First-principles data

crystal  space group  system  functional  result
cristobalite-like GeSe2  I-42d, No. 122  Si atom occupying a Se lattice site  DD-RSH-CAM  nearest-neighbour distance dNN of Si (neighbour: Se), charge +2 2.45 Å; distance of the Si atom from the lattice site, charge +2 2.09 Å; nearest-neighbour distance dNN of Si (neighbour: Ge), charge 0 2.47 Å; distance of the Si atom from the lattice site, charge 0 0.81 Å; nearest-neighbour distance dNN of Si (neighbour: Se), charge -2 2.37 Å; distance of the Si atom from the lattice site, charge -2 0.32 Å
As2Se3  C2/m, No. 12  Si atom occupying a Se lattice site, 4i Wyckoff site, 3 As neighbours, mean distance 2.64 Å  r2SCAN+rVV10  nearest-neighbour distance dNN of Si (neighbour: Se), charge 0 2.36 Å; distance of the Si atom from the lattice site, charge 0 0.85 Å; nearest-neighbour distance dNN of Si (neighbour: As), charge -2 2.44 Å; distance of the Si atom from the lattice site, charge -2 0.20 Å